Simulation summary

BeCdSe2 (I-42d); PBEsol; formation energy -0.66 eV per atom